DFT results

crystal; case; method; remark; result
Mn + Ga system (two neutral atoms in free space); most stable electronic state found within the spin-unrestricted approach; scalar-relativistic r2SCAN; -; "net number of unpaired spins (0.25 Å apart) 0.00; net number of unpaired spins (0.3 Å apart) 0.00; net number of unpaired spins (0.35 Å apart) 0.00; net number of unpaired spins (0.4 Å apart) 0.00; net number of unpaired spins (0.45 Å apart) 0.00; net number of unpaired spins (0.5 Å apart) 0.00"
Nb + Bi system (two neutral atoms in free space); most stable electronic state found within the spin-unrestricted approach; scalar-relativistic r2SCAN; -; "net number of unpaired spins (0.4 Å apart) 2; net number of unpaired spins (0.45 Å apart) 4; net number of unpaired spins (0.6 Å apart) 0.00; net number of unpaired spins (0.7 Å apart) 0.00; net number of unpaired spins (0.8 Å apart) 0.00; net number of unpaired spins (0.9 Å apart) 0.00"
Fe + Rh system (two neutral atoms in free space); most stable electronic state found within the spin-unrestricted approach; scalar-relativistic Hartree-Fock; unlike r2SCAN's; net number of unpaired spins (0.6 Å apart) 3
Mn + Ge system (two neutral atoms in free space); most stable electronic state found within the spin-unrestricted approach; scalar-relativistic r2SCAN; -; "net number of unpaired spins (1.2 Å apart) 3; net number of unpaired spins (1.3 Å apart) 3; net number of unpaired spins (1.4 Å apart) 5"
Mg + Xe system (two neutral atoms in free space); most stable electronic state found within the spin-unrestricted approach; scalar-relativistic r2SCAN; -; "net number of unpaired spins (0.2 Å apart) 0.00; net number of unpaired spins (0.25 Å apart) 0.00; net number of unpaired spins (0.3 Å apart) 0.00; net number of unpaired spins (0.35 Å apart) 0.00; net number of unpaired spins (0.4 Å apart) 2; net number of unpaired spins (0.45 Å apart) 4"
Sc + Br system (two neutral atoms in free space); most stable electronic state found within the spin-unrestricted approach; scalar-relativistic CCSD(T); unlike r2SCAN's; "net number of unpaired spins (1.2 Å apart) 2; net number of unpaired spins (1.3 Å apart) 0.00; net number of unpaired spins (2 Å apart) 0.00; net number of unpaired spins (2.2 Å apart) 0.00"
Ne + Ir system (two neutral atoms in free space); most stable electronic state found within the spin-unrestricted approach; scalar-relativistic MP2; unlike r2SCAN's; net number of unpaired spins (1.8 Å apart) 3
an isolated pair of neutral N and Au atoms; lowest electronic state found, spin-unrestricted; scalar-relativistic r2SCAN; -; "net number of unpaired spins (0.5 Å apart) 2; net number of unpaired spins (0.6 Å apart) 2; net number of unpaired spins (0.7 Å apart) 2; net number of unpaired spins (0.8 Å apart) 2; net number of unpaired spins (0.9 Å apart) 2; net number of unpaired spins (1 Å apart) 2"